Calculated properties

surface-hydroxylated anatase TiO2(001) (4.7 OH_t/nm²), Al atom (bonded to 2 C and Cl, and to O of the surface) of intact adsorbed AlMe2Cl, coverage = 0.78/nm2 by PBEsol ΔSCF on r2SCAN+rVV10 geometries (remark: its lab check passed, but had no case like this; the real surface's full reconstruction is left out; its calibration, in a metal, may not carry over; at best metastable, as a reacted form is lower) → Al 2p3/2 core-level binding energy (CLBE, from the surface's pre-adsorption vacuum level, aligned to one measured peak) 78.22 eV
SiO2(101) (α-cristobalite, 4.9 single silanols/nm²), band of the Si-O stretch of OH bonded to Si (mixed with the motion of the slab's own bonds; the lower in wavenumber of 2 such; 2 modes per cell) at the reacting site before the step O-HfCl3* + O → O-HfOCl2* + Cl (earlier: HfCl4 binds at O-H and loses Cl as HCl), in-plane cell area of 1.6 nm² by rev-vdW-DF2 → average interatomic distance in the bonds that stretch 1.645 Å
a free-standing (011) film of 8 cation layers cut from polar orthorhombic (Pca21) Hf0.5Zr0.5O2, polar axis c, Hf and Zr in alternate planes, with 2 H2O taken up on each face and 1 × (H⁺ taken off on the positive face and H⁺ added on the negative face) per 37 Å² cell by PBEsol on r2SCAN+rVV10 geometries (remark: not checked against measurements; the bare film is only metastable) → energy change per cell on H2O uptake, relative to the bare film (negative if favourable) -6.661 eV
the aqueous oxidation of the Si-Ge bond of SiH(GeH3)2-GeH3 (a cluster model of SiGe) by H2SO5, 3 further explicit waters, etchant at 1 mol/L, its parts already together, one-step oxidation by PBE0-D3(BJ)/SMD//B3LYP-D4 (remark: this method missed its lab check) → Gibbs free energy of association of the separated reactants into the reactant complex at 25 °C 34.2 kJ/mol, free-energy barrier relative to infinitely separated reactants, Si-O forms, Ge-O forms, Si-Ge breaks, O-O breaks, 2 H transfers, 25 °C 127.4 kJ/mol, Gibbs free energy of the product complex relative to the separated reactants at 25 °C -379.9 kJ/mol
adsorbed CH3CH2I on Mo(110) with preadsorbed Cl at 8.9 atoms/nm², in-plane cell area 1.12 nm² by r2SCAN+rVV10//rev-vdW-DF2 (remark: the same calculation in rev-vdW-DF2 missed its lab check on clean surfaces; it binds differently on the clean surface) → coverage-induced change in adsorption energy from the clean surface (positive if weaker) 1.18 eV
hydroxylated m-HfO2(-111) (2.3 terminal OH nm⁻², 2.3 bridging OH nm⁻²), reaction O-H* + Cu(acac)2 → O-Cu(acac)* + Hacac (first ligand exchange), A = 1.31 nm² per surface cell by RPBE//r2SCAN+rVV10 (remark: r2SCAN+rVV10 missed its lab check on barriers; a higher saddle may lie on the way; a lower path may exist; crowded by its periodic images) → activation barrier from the adsorbed state 1.34 eV, energy of the transition state above the separated reactants 1.74 eV, barrier for the back reaction of the adsorbed products 0.34 eV
rutile GeO2 [P42/mnm, tetragonal], iron dopant on a germanium site (Fe_Ge), charge +1, spin 3/2, about D2h symmetry by r2SCAN on HSE06 geometries → summed spin population Σρ(Fe) 2.51 electrons, summed spin population Σρ(Ge) 0.02 electrons, summed spin population Σρ(O) 0.47 electrons
Zn4SeS3 [P-43m, cubic], nickel interstitial defect (Ni_i), ordered phase of the alloy by DFT-HSE06 (remark: a lower state may be missing; this method missed its lab check) → most positive stable charge state 2 e, lowest value of q among the stable charge states 0.00 e
interstitial hydrogen in amorphous indium tin oxide (In:Sn = 5:1), sample #2 (155 atoms), Fermi level at the CBM, relative to ½H2 by HISS (remark: a learned potential made the glass; not checked against measurements) → min. E_f over sites (charge state +1) -1.52 eV, energy of formation at the most favourable site (charge -1, only the hydride included at -1) 0.30 eV
a-InGaZnO (In:Ga:Zn = 2:1:2), O atom (bonded to 2 In and 1 Ga; 3.48 Å from the defect) at interstitial H (charge -1; as a hydroxyl; nearest metals Zn at 2.3 Å, Zn at 2.4 Å, In at 2.4 Å, Zn at 2.5 Å and Ga at 3.3 Å) by DFT-r2SCAN (remark: not checked against measurements; a learned potential made the glass; it may ionize in a larger cell; metals trap two of the electrons, and in HSE06 such forms are almost never as stable as charge +1; without the cell's charged background, about 0.2 eV higher per unit of positive charge; with the core hole its sign may differ) → initial-state O 1s binding energy relative to the average for oxygen in the defect-free film -0.19 eV, initial-state O 1s core-level shift (CLS) from the same atom's binding energy in the pristine structure 0.21 eV
a-Ga-Zn-O (cation ratio Ga:Zn = 5:1), Ga atom (bonded to 4 O; to 5 O without the defect; 3.54 Å from the defect) at interstitial H (charge -1; as H on metal; nearest metals Ga at 1.5 Å, Ga at 2.4 Å, Ga at 2.6 Å, Ga at 3.0 Å and Ga at 3.1 Å) by DFT-r2SCAN (remark: such values missed their lab check; a learned potential made the glass; usually not the lowest form at this charge) → ⁷¹Ga quadrupolar coupling constant C_Q -23.7 MHz, EFG asymmetry parameter η 0.46
V2N [P-31m, trigonal], Cd solute, rich limits from the elemental reference phases or the onset of spontaneous vacancy formation, neglecting secondary compound phases by optB86b-vdW on r2SCAN geometries (remark: not checked against measurements) → equilibrium E_a for interstitial diffusion from the ground-state site, V-rich 4.70 eV, equilibrium E_a for interstitial diffusion from the ground-state site, N-rich 6.34 eV
a-Al2O3-coated a-InGaZn4O7, In atom (bonded to 5 O at 2.06 to 2.19 Å; 2.3 Å from the defect's centre; 2.1 Å into the amorphous InGaZn4O7 from the interface) at an O vacancy (charge 0; 1.4 Å into the amorphous InGaZn4O7 from the interface) in a stack by HSE06 ΔSCF (remark: atoms' shifts narrowly missed their lab check; one small model of the interface) → XPS binding-energy shift of In 3d from the same atom's defect-free value 0.09 eV
β-Ga2O3, beryllium–silicon complex (Be_Ga–Si_Ga), charge 0, on the Ga site with 4 O at 1.84 to 1.87 Å, atom: Si with 4 O at 1.64 to 1.67 Å, part of the defect by DFT-r2SCAN → ground-state partial charge on silicon from Bader analysis 3.20 e
Al3Ru2 [I4/mmm, tetragonal], self-supporting film (orientation (101), thickness 1.26 nm), 21-atomic-layer slab with two Al-terminated surfaces, each cleaved 0.58 Å above the underlying Al layer by DFT-r2SCAN (remark: not checked against measurements) → formation energy per atom relative to the bulk compound at 0 K (chemical potential of excess atoms taken from aluminum metal) 0.242 eV/atom, excess energy per unit nominal surface area at 0 K with metallic aluminum as the reference for surplus atoms 1.82 J/m²
OH on (111)-oriented rhodium with a preadsorbed MeCp density of 1.9 × 10¹⁴ cm⁻², in-plane cell area 1.57 nm² by r2SCAN+rVV10//rev-vdW-DF2 (remark: the same calculation in rev-vdW-DF2 missed its lab check on clean surfaces; the slab's lower magnetic state isn't used; the clean surface's cell may differ in width) → coverage-induced change in adsorption energy from the clean surface (positive if weaker) 0.03 eV